Computed values

PBE+D3(BJ) run on AgAsCl₄ (P-1) finished: density = 3.723 g/cm³, mean distance to the nearest neighbour = 2.455 Å, lattice constant a = 3.368 Å, lattice constant b = 6.583 Å, lattice constant c = 7.091 Å, mean distance from the As site to its 4 nearest neighbours = 2.445 Å